Within GGA-PBEsol, the point defect V_P^{×} in niobyl phosphate in P4/nmm (28-atom cell, chemical potentials of the pure elements) (remark: doubtful: it includes the strain energy of another functional's geometry) is found to have a formation energy of 16.02 eV.
The point defect Br_Na^{×} in NaBiF2Br2 in P4mm (in-plane strain: +2% biaxial, plane: (001), cell size: 24 atoms, μi = μi(pure element)) was studied in GGA-PBEsol (remark: doubtful: it includes the strain energy of another functional's geometry), where its formation energy equals 4.95 eV.